Computed values

Crystal  Symmetry  Theory  G [GPa]  Elastic modulus [GPa]  Poisson's ratio ν  Density [g/cc]  Hydrostatic bulk modulus [GPa]  Universal anisotropy index A^U
La2GeO4(CO3)  P-1  DFT-r2SCAN  43.4  114  0.31  5.36  96.6  0.61